First-principles data

At the HSE06 on r2SCAN geometries (VASP) level, Ti_In at the (111) CTB in indium phosphide (space group F-43m) (rotational twin, charge state +1) (remark: not checked against measurements; uncertain by about 0.005 eV from the potential step across the fault) shows a dopant segregation energy at the site closest to the fault plane, taken from the side of the polar fault with the lower dopant energy, negative values meaning segregation is favored of -0.025 eV.